Computed values

| Crystal | Space group | Functional | Remark | Calculated energy gap [eV] |
|---|---|---|---|---|
| NdLuSc2O6 | Ibca | r2SCAN meta-GGA | 4f levels left out | 4.11 |
| Fe3Ge2O8 | Pnnm | r2SCAN+U | - | 1.36 |
| Dy6ZnTiO12 | Cm, #8 | r2SCAN meta-GGA | 4f levels left out | 3.93 |
| Sm5TaMoO12 | C2, #5 | r2SCAN meta-GGA | 4f levels left out | 1.22 |
| VOF3 | P-421m, #113 | r2SCAN meta-GGA | - | 3.74 |
| BeGaAsTe | P3m1, #156 | HSEsol | - | 1.55 |
| Sr3CaB8O16 | P2 | HSE06 hybrid DFT | - | 6.91 |
| K4Zn7Sn6Sb10 | R3m, #160 | HSE06 hybrid DFT | - | 0.50 |